First-principles data

Crystal	Space group	System	Method	Remark	Result
attack of an F⁻ ion on Ge(GeH₃)₂F–H (a cluster mimicking germanium) with Ge–H bond cleavage under aqueous conditions	-	3 further explicit waters, etchant at 1 mol/L, associative path	ωB97M-V/SMD//B3LYP-D4	this method missed its lab check; the change with temperature is unreliable; ωB97M-V's barriers for Ge and SiGe are far above those from measured etch rates	Gibbs free energy barrier at 80 °C (largest rise from the reactants or any preceding minimum) 170.4 kJ/mol; log10 of the Eyring rate constant per bond (s⁻¹) at 80 °C and 1 M etchant -12.3
ZrN	No. 225	suspended (100)-oriented film, 0.92 nm in thickness,, 4 atomic layers, 300 K, current along [011], by projection on atomic spheres	r2SCAN meta-GGA	-	fraction of the ballistic conductance carried by layer 1 from the top (Zr/N) 23.5 %; fraction of the ballistic conductance carried by layer 2 from the top (Zr/N) 26.5 %
Y-doped polar orthorhombic HfO₂ (Pca2₁) with Y on 6.25% of cation sites and charge-compensating vacancies on 1.56% of O sites	-	(111) film at 0% biaxial strain, one quasi-random Hf30Y2O63 cell, single domain, axis 1 the long one and 3 along the polarization as counted from fluorite	r2SCAN+rVV10	-	clamped-ion e33 0.58 C m⁻²; ion-relaxation contribution to e33 -1.86 C m⁻²; clamped-ion elastic modulus C33 443 GPa
gas-phase dissociative ionization e⁻ + GeH2(iPr) → GeH(iPr) + H⁺ + 2 e⁻	-	-	r2SCAN-D4//ωB97X-D3(BJ)	not checked against measurements	thermochemical threshold at 0 K 16.17 eV
Y-doped polar orthorhombic Hf₀.₂₅Zr₀.₇₅O₂ (Pca2₁) with Y on 12.5% of cation sites and charge-compensating vacancies on 3.12% of O sites	-	stress-free, one quasi-random Zr21Hf7Y4O62 cell	DFT-LDA	not checked against measurements; a more distorted form of the stress-free polar phase is lower	mean optical dielectric constant 5.23
beta-Si₃N₄	-	vacancy-silicon pair (Va(N)–Si(N)), on the N site with 3 Si neighbours at a mean 1.73 Å and the N site with 3 Si neighbours at a mean 1.74 Å, net spin 0 μB at charge +2 and 1 μB at charge +1, in a metastable form at charge +1	DD-r2SCAN	such values missed their lab check	vertical optical emission energy, conduction band to defect, charge +2 before capture 2.63 eV; E_abs for electron photoemission to the conduction band from q = +1 (vertical) 4.59 eV; vertical emission energy for radiative hole capture at charge state +1 2.36 eV; vertical valence-band-to-defect transition energy, initial charge +2 4.32 eV
dangling bond on a silicon atom with two Si and one O nearest neighbors, in the vicinity of the Al₂O₃/Si(001) interface	-	0.6 Å into the Si from interface 2, the lower (001) face of Si against Al2O3, total charge 0, reaction: Si-H → bare Si + H in a nearby bond	HSE06 hybrid DFT	one path at one site in one model; this method missed its lab check	forward activation energy 2.71 eV; reverse activation energy 0.62 eV; EFS − EIS 2.08 eV
reaction Ru(EtCp)* + O* → Ru* + cyclo[C(CH2CH3)(O)CHCHCHCH]* on Ru(0001)	-	-	r2SCAN+rVV10//rev-vdW-DF2	the same calculation in rev-vdW-DF2 missed its lab check; only an estimate, as no saddle converged	activation energy relative to the separately adsorbed reactants 2.42 eV
gas-phase dissociative ionization e⁻ + Si(NH2)(OMe) → Si(NH2)⁺ + OCH3 + 2 e⁻	-	-	ωB97M-V//ωB97X-D3(BJ)	not checked against measurements	thermochemical threshold at 0 K 11.25 eV
CH₃C(CH₂)(CH₃)N_ads on tungsten (110)	-	-	rev-vdW-DF2	-	adsorbate net charge from Bader charge analysis -1.33 e; ΔWF on adsorption, 1.14 nm² per adsorbate -0.64 eV; highest harmonic vibrational frequency of the adsorbate 3015 1/cm
NiAl	Pm-3m	free-standing 3.04 nm thick (110) film, 15 atomic layers, with 8.6 O atoms/nm² adsorbed in an ordered layer on the top face, 300 K, current along [001], by projection on atomic spheres	r2SCAN meta-GGA	-	relative contribution of adsorbed oxygen to the ballistic conductance 0.6 %; fraction of the ballistic conductance carried by layer 1 from the top (Al/Ni) 5.2 %; fraction of the ballistic conductance carried by layer 2 from the top (Al/Ni) 5.6 %; fraction of the ballistic conductance carried by layer 3 from the top (Al/Ni) 6.4 %; fraction of the ballistic conductance carried by layer 4 from the top (Al/Ni) 6.5 %; fraction of the ballistic conductance carried by layer 5 from the top (Al/Ni) 6.3 %
O vacancy with 2 added H atoms near the amorphous HfO₂/amorphous InGaZn₄O₇ interface	-	0.9 Å into the amorphous InGaZn4O7 from interface 2	TASK	one site in one model; shallow levels aren't counted; the passivant doesn't stay bonded at the defect; a nearby site is lower; a lower state of another sort isn't counted; includes a wider rearrangement of the stack	stable charge state q at EF = EV (amorphous InGaZn₄O₇) 4 e; equilibrium defect charge in the n-type limit, EF = EC of amorphous InGaZn₄O₇ 2 e